{"formula": "isolated H₂ molecule on a perfect, unsupported 1H-WSe₂ monolayer", "case": "at the equilibrium physisorption geometry", "xc": "r2SCAN+rVV10", "COM–sheet midplane separation [angstrom]": 5.04, "molecular-axis tilt from the membrane normal [deg]": 51, "Bader charge of the molecule [e]": 0.00, "distance between the closest pair of molecule H and sheet Se atoms [angstrom]": 3.47, "r_HH of the molecule [angstrom]": 0.744, "maximum atomic displacement in the sheet [angstrom]": 0.00}